Computed values

PBE+D3(BJ) run on MgAg2 (space group Cmcm) finished: near-Fermi-level density of states (DOS, window half-width ≈ 0.2 eV) = 0.323 states/eV per atom
LDA run on CuO (space group P42/mmc) finished: elastic stiffness constant C13 = 170.7 GPa, elastic stiffness constant C33 = 425.9 GPa, elastic stiffness constant C44 = 2.08 GPa
LDA run on ZnGeN2 (space group No. 160) finished: ΔEf = -0.31 eV atom⁻¹
PBE run on Ba2TiSnO6 (space group No. 123), +4.5% biaxial strain in the (001) plane finished: calculated band-gap energy = 1.18 eV
PBEsol run on W3MoO12 (space group Cm) (remark: doubtful) finished: mh* (harmonic average over directions) = 1.695 m0
PBE run on YFe2Co2Ge2 (space group No. 58) finished: ΔEf = -0.36 eV atom⁻¹
r2SCAN run on Y2MnCoO6 (space group No. 187), +2% biaxial strain in the (11-20) plane (remark: not the ground state) finished: magnetic moment per atom = 0.77 μB per atom
PBE run on CuCo (space group No. 156), on the lattice of RhCo finished: mean NN distance = 2.544 Å, mean bond length between the Cu site and its 12 nearest neighbours = 2.644 Å
LDA run on KLaO2 (space group R-3m), +2.4% biaxial strain in the (10-10) plane (remark: doubtful) finished: average electron effective mass = 0.79 m0
SevenNet-0 (machine-learned potential) run on W2MoCo (space group No. 225), +1.6% uniaxial strain along [111] finished: strain energy = 1.237 meV/atom, uniaxial stress (tension positive) = 1.694 GPa
PW91 run on PbSiGe2 (space group No. 115), -0.5% uniaxial strain along [110] finished: calculated band-gap energy = 0.00 eV
PET-OMAD-S (machine-learned potential) run on Ga4PAs2Sb (space group No. 160), +3% biaxial strain in the (0001) plane finished: strain energy = 16.34 meV/atom, average of the two in-plane principal stresses (tension taken as positive) = 3.561 GPa